First-principles data

Within r²SCAN + SOC, In2(SO4)3·5H2O (P-1, No. 2) is found to have a valence spin splitting of 0.00 meV, a valence spin splitting coefficient α of 0.00 eV Å, a conduction spin splitting of 0.00 meV and a conduction spin splitting coefficient α of 0.00 eV Å.
Within r2SCAN, Sc2IrPdAl4 intermetallic (Amm2, No. 38) is found to have a states at the Fermi level per eV per atom of its element (Sc 3d) of 0.90, a states at the Fermi level per eV per atom of its element (Ir 5d) of 0.35, a states at the Fermi level per eV per atom of its element (Pd 4d) of 0.15 and a states at the Fermi level per eV per atom of its element (Al 3p) of 0.37.
Ti6TaFe5 intermetallic (Immm, No. 71) was studied in r2SCAN, where its formation energy equals -0.07 eV/atom.
Within r²SCAN+rVV10, Cs2AuTaSe4 (Fddd) is found to have an electrons per atom (filled shells, Cs 5p) of 6.0, a band centre from the valence band top (filled shells, Cs 5p) of -8.55 eV, an electrons per atom (filled shells, Au 5d) of 9.6, a band centre from the valence band top (filled shells, Au 5d) of -3.83 eV, an electrons per atom (filled shells, Ta 5d) of 3.8 and an electrons per atom (filled shells, Se 4p) of 4.7.
Within r2SCAN, Na3Bi2InS6 (sodium bismuth indium sulfide) (C2/m, No. 12) is found to have a nearest neighbours (In–S) of 2.66 Å, a nearest neighbours (Bi–S) of 2.82 Å and a nearest neighbours (Na–S) of 2.87 Å.
Within r2SCAN, Ta2NiAs (P21/m) is found to have a nearest neighbours (Ni–As) of 2.28 Å and a nearest neighbours (Ta–Ni) of 2.58 Å.
Within r²SCAN+U, YFeO3 (YFO) (C2/m, No. 12) is found to have a distance to the next valence band of its spin of 0.26 eV.
Li2SrPbO4 (lithium strontium lead oxide) (I-42m, No. 121) was studied in r2SCAN, where its electrons per atom (filled shells, Pb 6s) equals 1.0, its band centre from the valence band top (filled shells, Pb 6s) equals -6.13 eV, its electrons per atom (filled shells, Pb 6p) equals 1.0, its band centre from the valence band top (filled shells, Pb 6p) equals -2.42 eV, its electrons per atom (filled shells, O 2p) equals 5.1 and its band centre from the valence band top (filled shells, O 2p) equals -1.16 eV.
Within r²SCAN+rVV10, KCePo2 (R-3m, No. 166) is found to have an electron effective mass of 19.00 m_e.
Y6Bi3Sb2Se (C2/m, No. 12) was studied in r²SCAN+rVV10, where its states at Fermi level with spin-orbit coupling equals 0.22 per eV per atom.
Within r2SCAN, Cr2Ru5 intermetallic (C2/c, No. 15) is found to have an electrons per atom (filled shells, Cr 3d) of 4.9, a band centre from the Fermi level (filled shells, Cr 3d) of -2.06 eV, an electrons per atom (filled shells, Ru 4d) of 7.2 and a band centre from the Fermi level (filled shells, Ru 4d) of -2.99 eV.
Within r²SCAN+rVV10, BaScBi2 (C2/m) (remark: metallic, and in good metals electrons carry most of the heat) is found to have a bulk over shear modulus of 2.04, a longitudinal sound speed of 3.02 km/s, a transverse sound speed of 1.64 km/s, a mean sound speed of 1.83 km/s, a Debye temperature of 166 K and a minimum lattice thermal conductivity of 0.32 W/(m K).
Within HSE06, filled skutterudite CeRu4P12 is found to have a sizes of the largest moments within atomic spheres (Ce) of 0.93 μB.
WMoBeB (Amm2) was studied in r2SCAN, where its resistivity times mean free path along worst axis equals 12.5 ×10⁻¹⁶ Ω m².
Within r²SCAN+U, V7(PO4)6 (P-1, No. 2) is found to have a shear modulus of 63.3 GPa, a Young's modulus of 163 GPa, a Poisson ratio of 0.29, a density of 3.72 g/cm³, a hydrostatic bulk modulus of 123 GPa and a universal anisotropy index of 0.84.
α-protactinium metal was studied in r2SCAN, where its states at the Fermi level equals 2.16 per eV per atom.